Computed values

According to r2SCAN meta-GGA, MgNbNi2 intermetallic in P4/mmm has a principal EFG component Vzz at the Mg site of -0.05 ×10²¹ V/m², an EFG asymmetry (Mg) of 0.00, an absolute value of eQV_zz/h at the magnesium nucleus of 0.256 MHz, a highest-frequency Mg NQR line of 0.077 MHz, a principal EFG component Vzz at the Nb site of -2.08 ×10²¹ V/m² and an EFG asymmetry (Nb) of 0.00.
According to r2SCAN meta-GGA, EuPb intermetallic in P4/mmm has an imaginary dielectric function ε2 (interband only) at 3 eV of 11 and an imaginary dielectric function ε2 (interband only) at 5 eV of 6.7.